TbVO4 (I41/amd) was studied in PET-OMat corrected by r²SCAN, by classical dynamics at 300 K, where its αL(300 K) from MD with a DFT-corrected MLIP equals 5.9 10⁻⁶/K.

LiPt2In (I4/mmm) was studied in r2SCAN, where its shear modulus G equals 56 GPa and its Young's modulus E equals 149 GPa.

Within r²SCAN+rVV10, MoTi2Te2 (I4/mmm, tetragonal) is found to have a calculated band gap of 0.0 eV.

Within PBE, LuHfTaO6 (Pc) is found to have an average volume per atom of 12 Å^3/atom.